Computed values

gaseous SiF3(OH)⁺, doublet, cation of: trifluoro(hydroxy)silane by ωB97X-D3(BJ) => zero-point energy correction 0.586 eV, minimum harmonic frequency ω_min 98 cm-1, highest normal-mode frequency (harmonic) 3518 cm-1